Calculated properties

Within r2SCAN meta-GGA, stannite copper zinc silicon sulfide is found to have an electron occupation of the 3d subshell per copper atom of 9.8, a barycentre of the filled part of the Cu 3d band referenced to the valence band edge E_v of -1.84 eV, an electron occupation of the 3d subshell per zinc atom of 10, a barycentre of the filled part of the Zn 3d band referenced to the valence band edge E_v of -7.50 eV, an electron occupation of the 3p subshell per silicon atom of 2.2 and an electron occupation of the 3p subshell per sulfur atom of 4.9.

NbFeCoIr [Pmmm] was studied in r2SCAN meta-GGA, where its imaginary dielectric function ε_2 (interband only) at 3 eV equals 27 and its imaginary dielectric function ε_2 (interband only) at 5 eV equals 9.5.

Within r2SCAN meta-GGA, YPdPtAl [P-6m2] is found to have a density of states at the Fermi energy of 0.51 per eV per atom.

Na₂PbMnBr₆ [#146] was studied in r²SCAN+U+rVV10, where its mean Bader basin volume V_Bader of Na equals 9.5 Å^3, its mean Bader basin volume V_Bader of Pb equals 25.4 Å^3, its mean Bader basin volume V_Bader of Mn equals 12.6 Å^3 and its mean Bader basin volume V_Bader of Br equals 39.4 Å^3.

AgC₂N₂H₄S [#2] was studied in r²SCAN+rVV10 shifted to the HSE06 gap, where its n(589 nm) at 16° from c equals 1.81, its RI (λ = 589 nm, close to the ac-plane normal) equals 1.83 and its refractive index at 589 nm in a direction 27° from the a axis equals 2.22.

Ca₂CrHfO₆ [#14] was studied in r²SCAN+U, where its mean Bader basin volume V_Bader of Ca equals 11.4 Å^3, its mean Bader basin volume V_Bader of Cr equals 6.7 Å^3, its mean Bader basin volume V_Bader of Hf equals 9.7 Å^3 and its mean Bader basin volume V_Bader of O equals 12.8 Å^3.

La2RuAl3 [R-3m] was studied in r2SCAN meta-GGA, where its density of states at the Fermi energy equals 0.67 per eV per atom.

LaAg₂SnGe [#107] was studied in r2SCAN meta-GGA, where its V_zz at the Sn nucleus equals 8.30 ×10²¹ V/m², its (V_xx − V_yy)/V_zz at the Sn site equals 0.00, its V_zz at the Ge nucleus equals 7.10 ×10²¹ V/m², its (V_xx − V_yy)/V_zz at the Ge site equals 0.00, its Ge quadrupolar coupling magnitude equals 33.7 MHz and its highest zero-field quadrupole resonance frequency of the Ge nuclei equals 5.61 MHz.